First-principles data

r2SCAN gives BaSr4Co2N4 (P4/ncc) an energy above hull of 0.0 meV/atom, a cohesive energy of 4.11 eV/atom and a density of 4.58 g/cm³. r2SCAN gives InZnCa6 (I4/mmm, no. 139) a reflectance (450 nm) of 43 %, a reflectance (550 nm) of 67 %, a reflectance (633 nm) of 77 % and a reflectance (650 nm) of 78 %. r2SCAN+rVV10 gives BeBa2Sb2 (Ibam, no. 72) a mean Bader charge (Ba) of 1.29 e, a mean Bader charge (Be) of 1.31 e and a mean Bader charge (Sb) of -1.95 e. r2SCAN predicts that La5Si2Te (I4/mcm, no. 140) has a log moment slope with log volume of 1.05 and a hydrostatic bulk modulus of 49.1 GPa. r2SCAN predicts that YScPd4Al2 (P-6m2) has an interband ε2 (0.5 eV) of 93, an interband ε2 (0.75 eV) of 34, an interband ε2 (1 eV) of 21, an interband ε2 (1.25 eV) of 14, an interband ε2 (1.5 eV) of 10 and an interband ε2 (2 eV) of 7.8. r2SCAN gives HfScAgS4 (Imma, no. 74) an elastic constant (C44) of 34.1 GPa, an elastic constant (C55) of 36.1 GPa and an elastic constant (C66) of 17.3 GPa. HSE06 gives barium cerium(IV) phosphate (C2, no. 5) a computed band gap of 3.04 eV. r2SCAN+rVV10 gives RbKS (Pnma) an energy above hull of 0.0 meV/atom, a cohesive energy of 2.88 eV/atom and a density of 2.74 g/cm³.